Calculations on the point defect Mo_Hf in monoclinic hafnium oxide (space group P2_1/c) (spin-polarized, total moment 2 μB at charge state 0 and 3 μB at charge state -1) with r2SCAN meta-GGA (remark: such values missed their lab check) yield a relaxation energy (charge 0, from the geometry of charge -1) of 1.24 eV, a Huang Rhys factor (charge 0, from the geometry of charge -1) of 30, an effective phonon energy (charge 0, along the 0/-1 configuration coordinate) of 36 meV, a relaxation energy (charge -1, from the geometry of charge 0) of 1.28 eV, a Huang Rhys factor (charge -1, from the geometry of charge 0) of 38 and an effective phonon energy (charge -1, along the 0/-1 configuration coordinate) of 29 meV.